DFT results

tetragonal YScZn2 in P4/mmm, tetragonal; HSE06; compression modulus 69 GPa
tetragonal Sr2AlO4 in I4/mmm, tetragonal; HSE06; compression modulus 119 GPa
SrCa2CuN in P4/mmm; PBEsol; compression modulus 48 GPa
trigonal Sc6Sn2N in P-3m1, trigonal; PBEsol; compression modulus 85 GPa
Pd5SnSe2 in I4/mmm; rVV10; compression modulus 60 GPa
trigonal Ti3SeO5 in P31m, trigonal; SevenNet-0+D3(BJ) (machine-learned potential) (remark: doubtful: the cell is unstable against strain in DFT); compression modulus 34 GPa
KLi2Sb in Fm-3m; PET-OMat-S (machine-learned potential); compression modulus 25 GPa
trigonal Zr2VC2N in P-3m1, trigonal; PBEsol; compression modulus 268 GPa
hexagonal MgSmZn in P-62m, hexagonal; PET-OMat-S (machine-learned potential); compression modulus 49 GPa
hexagonal TiPtSi in P-62m, hexagonal; PET-OMAD-S (machine-learned potential); compression modulus 187 GPa
hexagonal Ti2RhPtSi2 in P-6m2, hexagonal; HSE06; compression modulus 204 GPa
LaY3Rh4 in Cm; PBEsol; compression modulus 99 GPa
orthorhombic Al6As5Sb in C222, orthorhombic; PET-OMAD-S+D3(BJ) (machine-learned potential); compression modulus 69 GPa
triclinic ordered KSbS0.5Se1.5 in P1, triclinic; LDA; compression modulus 20 GPa
orthorhombic ordered Cd0.4Zn0.6S0.6Se0.4 in Imm2, orthorhombic; Stillinger-Weber (force field); compression modulus 69 GPa
orthorhombic ordered K0.5Na0.5CaClBr2 in Amm2, orthorhombic; HSE06; compression modulus 18 GPa
tetragonal ordered Cd0.6Hg0.4Se0.2Te0.8 in I-4m2, tetragonal; SG4; compression modulus 43 GPa
tetragonal In3BP4 in P-4m2, tetragonal; PBEsol; compression modulus 79 GPa
rhombohedral Zn3InAlSe5S in R3, rhombohedral; PET-OMat-S (machine-learned potential); compression modulus 39 GPa
Pt4AgTi3Cu2 in Pmmm; MACE-MPA-0 (machine-learned potential); compression modulus 161 GPa
tetragonal Cs2K2OIBr in I4mm, tetragonal; MACE-MPA-0 (machine-learned potential); compression modulus 11 GPa
monoclinic TlSbBr6 in C2/m, monoclinic; r2SCAN; compression modulus 7 GPa
hexagonal YRu2Ga3 in P6/mmm, hexagonal; PET-MAD-S 1.6 (machine-learned potential); compression modulus 139 GPa
TaV2Si6 in C222; PBEsol; compression modulus 189 GPa
NiCu2Si in I-4m2; r2SCAN; compression modulus 191 GPa
orthorhombic PbSi3CGe3 in Amm2, orthorhombic; PET-OMAD-S (machine-learned potential); compression modulus 74 GPa
monoclinic Sr2Ag3In in Cm, monoclinic; PBEsol; compression modulus 48 GPa
Co2AlNi2 in C2/m; SevenNet-0 (machine-learned potential); compression modulus 197 GPa
monoclinic MgCu2SnSe3Te in Cm, monoclinic; PBEsol; compression modulus 57 GPa
monoclinic MgLa2GeO6 in C2/m, monoclinic; MACE-MPA-0 (machine-learned potential); compression modulus 150 GPa
monoclinic Pb2CdSeSTe in Cm, monoclinic; PBEsol; compression modulus 57 GPa
hexagonal Hf2Ti2Al3 in P6/mmm, hexagonal; PBEsol; compression modulus 122 GPa